zirconium nitride Zr<sub>8</sub>N<sub>5</sub> [No. 115] by r2SCAN meta-GGA → volume 15.0 Å³ per atom
zinc beryllium selenide ZnBeSe<sub>2</sub> [No. 122] by r2SCAN meta-GGA → volume 19.8 Å³ per atom